Calculated properties

2H-MoSe2 (P63/mmc) with Re on 2% of the Mo sites (3.2×10²⁰ cm⁻³), bulk layered crystal, periodic array of neutral dopants, at the undoped r2SCAN+rVV10 lattice, no spin-orbit coupling
functional: r2SCAN on r2SCAN+rVV10 geometries
remark: not checked against measurements
band velocity at E_F normalised to the undoped value after correction for band folding by the dopant array: 0.93
Bloch spectral weight of the unfolded band at the Fermi level E_F: 87 %
site-projected band weight on Re (Fermi surface): 8.9 %
contribution of the replaced host atom to the band at the Fermi surface before doping: 1.6 %

gallium-doped 3C-SiC (F-43m) with [Ga_C] = 7.6×10²⁰ cm⁻³ (1.56% of that sublattice), periodically doped with neutral impurities, r2SCAN cell parameters from before doping, excluding SOC
functional: r2SCAN meta-GGA
remark: not checked against measurements
ΔE_VBM (doped minus undoped, host cores aligned): -0.117 eV
VBM spectral weight: 83 %
projection of the VBM state onto Ga: 1.1 %
VBM spin splitting (minority − majority): 0.011 eV
CBM energy of the doped crystal relative to the pristine CBM, after alignment at the host cores: 0.016 eV
retained spectral weight at the conduction band minimum (CBM): 98 %

clean Ru(0001), reaction Hf(NMe2)4 → C8H23HfN4* + H* (by C-H scission; Hf(NMe2)4 = tetrakis(dimethylamido)hafnium) at a full inhibitor layer of CF3COOH (bound by CF3COOH → C2O2F3* + ½ H2; 6.3 per nm²), 1.57 nm² periodic slab model
functional: r2SCAN+rVV10
remark: not checked against measurements; a higher saddle may lie on the way; other bonds change too; the inhibitors move aside, over an unknown barrier
saddle-point energy relative to the isolated reactants: 1.87 eV
transition-state energy difference between the inhibited and uninhibited surfaces (inhibited − uninhibited, each at its best site): 5.45 eV

vapor-phase conversion of TaF5 to Ta(CH3N(CH3)NH)F4 by protonolysis with (CH3)2NNH2 (byproduct HF)
functional: ωB97X-D3(BJ)
Δ‡S at 298 K and 1 bar (singlet PES, referenced to separated reactants): -184.8 J/(mol K)
ZPE correction to the singlet barrier height measured from the isolated reactants: -4.5 kJ mol⁻¹

gas-phase dissociative ionization e⁻ + GaMe(SH) → Ga(SH) + CH3⁺ + 2 e⁻
functional: CCSD(T)//ωB97X-D3(BJ)
remark: not checked against measurements
thermochemical threshold E_th(0 K): 10.92 eV

amorphous In-Ga-Zn-O (In:Ga:Zn = 3:1:1), In atom (with a share of the trapped electrons; neighbours O at 2.15, 2.21, 2.27 and 2.28 Å; nearest metal In at 2.80 Å; 1.74 Å from the defect) at an O vacancy (charge 0; the missing O was bonded to 3 In; nearest metals In at 1.7 Å, In at 2.0 Å, In at 2.6 Å, Zn at 3.3 Å and In at 3.6 Å)
functional: r2SCAN ΔSCF
remark: not checked against measurements; a learned potential made the glass
In 3d XPS binding energy shift vs. the mean over In atoms in the defect-free film: -0.24 eV

cubic Y2O3, oxygen self-interstitial paired with the oxygen self-interstitial, lowest-energy configuration for each charge state
functional: HSE06 hybrid DFT
remark: not checked against measurements
(0/-2) charge transition level above the VBM at -1.5% hydrostatic volume change: 1.948 eV
(0/-2) charge transition level above the VBM at +1.5% hydrostatic volume change: 1.898 eV
thermodynamic transition level 0/-2 above the valence band edge for -2% biaxial strain on (001), in the most stable defect orientation: 1.924 eV
thermodynamic transition level 0/-2 above the valence band edge for +2% biaxial strain on (001), in the most stable defect orientation: 1.843 eV
defect level E(0/-2) − E_v in the most stable orientation, uniaxially stressed along [110] to -1% strain: 1.935 eV
defect level E(0/-2) − E_v in the most stable orientation, uniaxially stressed along [110] to +1% strain: 1.915 eV

amorphous In-Ga-Zn-O (In:Ga:Zn = 4:1:1), In atom (bonded to 6 O; 3.42 Å from the defect) at interstitial H (charge -1; as H on metal; nearest metals In at 1.7 Å, In at 2.1 Å, In at 3.1 Å, Ga at 3.2 Å and Ga at 3.4 Å)
functional: HSE06 on r2SCAN geometries
remark: such values missed their lab check, which had only other elements; a learned potential made the glass; usually not the lowest form at this charge
¹¹⁵In C_Q: -114 MHz

amorphous HfOF2, ligand transfer F* + AlCl(CH3)2 → CH3* + AlFCl(CH3), which hands CH3 to a top Hf atom (originally bonded to 6 F), 1.39 nm² cell
functional: r2SCAN+rVV10
remark: one site of one small amorphous model
C-Hf separation at the saddle point (bond formed in the reaction): 2.28 Å
Al-F separation at the saddle point (bond formed in the reaction): 1.76 Å
Al-C separation at the saddle point (bond broken in the reaction): 2.28 Å
F-Hf separation at the saddle point (bond broken in the reaction): 2.12 Å
lower bound on the imaginary frequency of the first-order saddle point: 69 1/cm

InGaZnO4 in a low-density amorphous state at 4.75 g/cm³, Zn atom (bonded to 4 O at 1.90 to 2.21 Å), quenched, defect-free, sample ID 2
functional: HSE06 on r2SCAN geometries
remark: such values missed their lab check; a learned potential made the glass
⁶⁷Zn quadrupolar coupling constant C_Q: 37.7 MHz

P + Ga system (two neutral atoms in free space), lowest unrestricted SCF solution located
functional: scalar-relativistic r2SCAN
net number of unpaired spins at a separation of 1.1 Å: 0.00
net number of unpaired spins at a separation of 1.2 Å: 0.00
net number of unpaired spins at a separation of 1.3 Å: 0.00
net number of unpaired spins at a separation of 1.4 Å: 0.00
net number of unpaired spins at a separation of 1.5 Å: 0.00
net number of unpaired spins at a separation of 1.6 Å: 0.00

β-Si3N4(0001) with 6.0 NH2 and 6.0 NH per nm², reaction N-H* + Sn(NMe2)4 → N-Sn(NMe2)3* + HNMe2 (first ligand exchange), 1.50 nm² cell
functional: HSE06-D3(BJ)//r2SCAN+rVV10
remark: r2SCAN+rVV10 missed its lab check on barriers; a higher saddle may lie on the way; includes a rearrangement after desorption
ΔE‡_overall, largest rise from any state to a subsequent one, desorption step included: 1.09 eV

a 6-atom W cluster on Ta(110), lowest heaped or upright form
functional: r2SCAN+rVV10
closest W···W contact within the cluster: 2.40 Å
nearest-neighbour distance to surface Ta: 2.47 Å
total Bader charge of the cluster: -2.08 e
net spin magnetisation of the cluster by Hirshfeld partitioning: 0.0 Bohr magnetons
binding energy of the cluster to the surface, relative to the free cluster in the same frozen geometry (positive if bound): 23.63 eV

baddeleyite (ZrO2), nitrogen substitutional on oxygen paired with a nitrogen substitutional on oxygen, charge +4, at a 3-fold site of O, C1 symmetry, local vibrational mode: the only one, mainly a stretch of N-N
functional: r2SCAN meta-GGA
remark: its lab check passed, but had no case like this
¹⁴N → ¹⁵N isotope shift of the harmonic frequency with both defect N atoms substituted: -76.5 1/cm

single Cu adatom on a free-standing pristine 1T-TiS2 monolayer, TS for passing through the sheet
functional: r2SCAN+rVV10
ΔE_def(sheet): 2.51 eV

TiO2:Al (rutile, 2 Al_Ti + 1 V_O in 8 f.u.), single-domain epitaxial (110) film at 0 K, biaxial strain of -2%, fixed cell, most stable of the arrangements tested, Cm phase, ideal rutile frame with a ≤ b
functional: r2SCAN+rVV10 with PBEsol's Born charges and ε∞
remark: this method missed its lab check; undoped rutile TiO2 comes out much too soft
smallest principal value of the zero-frequency dielectric tensor: 20.2
intermediate principal static dielectric constant: 23.2
max. principal static k-value: 36.5

an isolated pair of neutral Rb and Cd atoms, lowest electronic state found, head-on collision, by centre-of-mass energy
functional: scalar-relativistic LDA
remark: not checked against measurements
r_min(E = 1000 eV): 0.676 Å
r_min(E = 3000 eV): 0.4764 Å

Ti(cyclo[CCHCHCHCH])Cl3 adsorbed on Si-terminated C49-TiSi2(021) (axes a < c < b)
functional: rev-vdW-DF2
sum of net atomic Bader charges over the adsorbate: -0.89 e
Δφ on adsorption at 1.36 nm² per adsorbate: 0.01 eV
ω_max of the adsorbate (harmonic): 3149 1/cm

amorphous In-Ga-Zn-O (In:Ga:Zn = 1:4:1), Zn atom (neighbours O at 1.89, 1.94, 2.07 and 2.14 Å; nearest metal Ga at 2.76 Å; 2.69 Å from the defect) at an O vacancy holding two H (charge +1; as two H on metals; the missing O was bonded to 3 Ga and 1 Zn; nearest metals Ga at 1.8 Å, Ga at 2.0 Å, Ga at 2.4 Å, Zn at 2.5 Å and Ga at 3.5 Å)
functional: LAK on r2SCAN geometries
remark: a learned potential made the glass; the structure isn't a minimum in HSE06; this form is never the stable one in HSE06
s-like net spin within the atom's PAW radius: -0.002 electrons
p-projected spin density integrated over the atomic PAW sphere: -0.002 electrons
d component of the site-projected spin magnetisation (PAW sphere): 0.000 electrons

γ-InSe [R3m], silicon at an interstitial site, chemical potentials referenced to the elemental phases
functional: HSE06 hybrid DFT
remark: a lower state may be missing; not checked against measurements
formation energy (E_F = E_g/2): 2.73 eV
lowest-formation-energy charge state at midgap: 2 e
defect formation energy at the valence band maximum (q = +2): 1.58 eV
defect formation energy at the valence band maximum (q = 0): 3.06 eV

acetone adsorbed on bare NiSi(010), in the setting Pnma, whose b is the shortest axis, adsorbed as the whole molecule, 0.89 per square nanometre
functional: vdW-DF2
remark: not checked against measurements; the thin slab distorts; the surface is metastable, as it has a lower form
adsorption energy (negative if bound): -1.55 eV

polar Pca2₁ orthorhombic Hf0.5Zr0.5O2, -2% biaxially strained (001) film, disorder represented by a single Hf16Zr16O64 SQS, concerted polarization flip, polar and spacer layers exchanging roles
functional: r2SCAN+rVV10
volume per cation site at the transition state: 32.62 Å3
calculated band gap E_g (at the transition state): 4.85 eV

clean Ir(111), O atom (in C4O4W; bonded to C; O-C 1.18 Å) of reacted W(CO)6 (split into C4O4W (on Ir) and 2 × CO (on Ir)), at a coverage of 0.98/nm²
functional: r2SCAN on r2SCAN+rVV10 geometries
remark: other products may be lower
net Bader charge of the oxygen atom in the ground state: -1.12 e
net Bader charge of the core-ionized oxygen atom, core-hole charge included: -0.74 e
adsorbate Bader electron gain in the core-hole state (overstates charge transfer): 0.90

Al(CH3)3 adsorbate on a NiAl(110) slab with Al/Ni termination and 3.7 preadsorbed C5H5 per nm², periodic surface cell of 1.64 square nanometres
functional: rev-vdW-DF2
remark: this method missed its lab check on clean surfaces; it may split as it lands
adsorption energy E_ads (negative = bound): -0.68 eV

amorphous In-Ga-Zn-O (In:Ga:Zn = 4:2:3), O atom (bonded to 2 In and 2 Zn; 3.60 Å from the defect) at an O vacancy (charge 0; the missing O was bonded to 1 In, 1 Ga and 1 Zn; nearest metals Ga at 1.5 Å, In at 1.7 Å, Zn at 2.3 Å, In at 3.2 Å and Zn at 3.4 Å)
functional: r2SCAN meta-GGA
remark: not checked against measurements; a learned potential made the glass; with the core hole its sign may differ
initial-state ΔBE(O 1s) vs. the O mean in the defect-free film: 0.27 eV
ΔE_B(O 1s, initial state) with respect to the same site in the defect-free cell: 0.21 eV

a Si dangling bond (backed by two Si and one O) near the interface of SiO2 on Si(001), 1.2 Å into the Si from interface 1, total charge 0, reaction: Si-H + H2O → Si-OH + H2
functional: RPBE
remark: one path at one site in one model; not checked against measurements
forward activation energy: 1.51 eV

Al2Y [Fd-3m], geometry optimized at the r²SCAN level
functional: r2SCAN + Boltzmann transport with a constant mean free path
remark: this method missed its lab check
apparent charge-carrier density from the modulus of the mean Hall constant at 295 K: 2.81 ×10²² cm⁻³
295 K Hall mobility per nm of MFP: 1.27 cm²/(V s)

WSi2(110)/TiN(111)/WSi2(110) trilayer (C11b WSi2, 7 atomic layers of N-terminated rock-salt TiN), layers given from bottom to top, coincidence supercell of 3:7:3 surface cells, strain ≤ 1%, close-packed directions rotated by 19° then 19° from one crystal to the next
functional: r2SCAN meta-GGA
remark: an idealized interface
interlayer distance between the lower WSi2 and TiN: 1.65 Å
smallest silicon-nitrogen distance between the lower WSi2 and the TiN: 1.82 Å
smallest silicon-titanium distance between the lower WSi2 and the TiN: 2.96 Å
smallest tungsten-nitrogen distance between the lower WSi2 and the TiN: 2.09 Å
smallest tungsten-titanium distance between the lower WSi2 and the TiN: 2.82 Å

Cr + As system (two neutral atoms in free space), ΔE = E_pair − ΣE_atom, lowest electronic state identified
functional: scalar-relativistic MP2
remark: not checked against measurements
interaction energy at a separation of 0.9 Å: 165.8 eV
interaction energy at a separation of 1 Å: 103.4 eV
interaction energy at a separation of 1.1 Å: 64.33 eV
interaction energy at a separation of 1.2 Å: 42.27 eV
interaction energy at a separation of 1.3 Å: 26.38 eV
interaction energy at a separation of 1.5 Å: 9.553 eV

Cu2As [P4/nmm]
functional: TASK
remark: not checked against measurements
ballistic conductance per unit area across the (001) plane: 0.595 ×10¹⁵ S/m²
ballistic conductance per unit area across the (100) plane: 0.774 ×10¹⁵ S/m²
ballistic conductance per unit area across the (110) plane: 0.768 ×10¹⁵ S/m²
ballistic conductance per unit area across the (101) plane: 0.716 ×10¹⁵ S/m²
ballistic conductance per unit area across the (111) plane: 0.740 ×10¹⁵ S/m²
mean ballistic G/A, averaged over all planes: 0.716 ×10¹⁵ S/m²

gas-phase dissociation Mg(NMe2)(OH) → Mg(NMe2) + OH
functional: ωB97M-V//ωB97X-D3(BJ)
remark: not checked against measurements
bond strength (BDE, 0 K): 4.71 eV

the gas-phase dissociative electron attachment e⁻ + NHSiMe3 → (CH3)3SiN + H⁻, parent molecule: trimethylsilylaminyl radical
functional: B2GP-PLYP-D3(BJ)//ωB97X-D3(BJ)
remark: not checked against measurements
thermochemical threshold E_th(0 K): 3.51 eV